DFT results

MACE-MPA-0+D3(BJ) (machine-learned potential) run on Ba₃Hf₂O₉Sn (P4/mmm) (remark: without LO-TO splitting) finished: highest Γ-point phonon frequency = 726 cm⁻¹